Calculated properties

## single gas-phase pair of neutral Li and Bi atoms, ΔE = E_pair − ΣE_atom, lowest electronic state identified
scalar-relativistic CCSD(T) results
remark: not checked against measurements; lacks spin-orbit coupling, which matters here
E_int at R = 2.2 Å: -0.689 eV
E_int at R = 2.4 Å: -1.171 eV

## rutile TiO2 with 1 Hf for Ti in 8 formula units, (101) film clamped to the lattice of MoO2, space group P1
DFT-PBEsol results
remark: not checked against measurements; for one orientation of the dopants
strain energy referenced to the fully relaxed, stress-free cell: 52.9 meV per formula unit
avg. in-plane stress (tensile +, compressive −): 7.3 GPa
in-plane lattice-mismatch strain via basal parameter a (negative if compressive): 4.63 %
in-plane epitaxial strain applied through c (positive for tension): -6.83 %